- monoclinic MnFe2Co2 (space group C2/m), (001) slab, d_slab = 13.6 Å: PBE work function 4.26 eV
- monoclinic Pt3NiSi4 (space group P21/m), (010) slab, d_slab = 8.8 Å: LDA (remark: doubtful: it includes the strain energy of another functional's geometry) surface formation energy 2.01 J m-2